First-principles data

According to r2SCAN, neutral N_i in ordered Sc0.5Al0.5N in R-3m (32-atom cell) has a theoretical energy gap between occupied and unoccupied states of 0.000 eV. According to PBE+D3(BJ), the (11-20) surface of CuPt-ordered In2PAs in R3m (4.2 Å film) (remark: doubtful: it includes the strain energy of another functional's geometry) has a surface energy per unit area of 0.6 J/m2. According to r2SCAN, ordered SnSi0.5Ge2.5Pb in C2 (remark: doubtful: it includes the strain energy of another functional's geometry) has an enthalpy of mixing ΔH_mix from the C2 end members Sn2Si3Ge5 and Sn2Pb3Ge5 of 9.445 meV atom⁻¹. At the r2SCAN+rVV10 level, a neutral Si-on-Fe antisite (next to 6 Fe, 1 Ge and 6 Si) in Fe4Si3Ge in R3 (32-atom cell) (remark: doubtful: the moment doesn't fit the electron count, so bands are partly filled on this k-mesh) shows a net spin magnetic moment per cell of 10.53 μB and a largest single-site spin moment (m_max) of 1.567 μB.